r²SCAN gives (Ca, Ti) co-doped layered hexagonal AlN with 16.7% Ca and 16.7% Ti on the cation sites, layers held flat (wz (0001) in-plane lattice, ε$_{∥}$ = -2%, 1 SQS, Al$_{32}$Ca$_{8}$Ti$_{8}$N$_{48}$) (remark: not checked against measurements) a ΔE relative to the wurtzite film of 486.1 meV per formula unit.
r²SCAN+rVV10 gives an isolated Au adatom on Al(100) a minimum adatom–Al distance at the TS of the lowest-barrier hop of 2.41 Å, a height above the topmost atom of the clean surface at the saddle point of the lowest-barrier hop of 1.75 Å and a size of the adatom's Hirshfeld spin moment at the activated state of the easiest hop of 0.00 Bohr magnetons.
r²SCAN+rVV10 gives the reaction Mg-O + NH3 → Mg-NH2 + H-O of one molecule with one Mg-O bond in MgSiO$_{3}$ with an amorphous structure (single 1.91 Å bond chosen for low E$_{TS}$, 5 O around the attacked Mg, 1 Si and 2 Mg around the leaving O, whose other bonds make 88° and 170° with this one) (remark: barely checked against measurements; a learned potential made the glass; other bonds change too; probably about 0.2 eV too low, to judge by coupled cluster on molecules; the search is unsure in glasses with a metal; the attacked bond doesn't fully break) a transition state energy E$_{TS}$ (referenced to the free gas and pristine glass) of -0.02 eV.
r²SCAN+rVV10//rev-vdW-DF2 predicts that the reaction cyclo[CH(SiI$_{2}$)CHCHCHCH]* → cyclo[CH(SiI)CHCHCHCH]* + I* on Mo/Si-terminated tetragonal MoSi$_{2}$(110) (remark: not checked against measurements) has a ΔE$_{r}$ (each adsorbed species calculated separately) of -0.19 eV.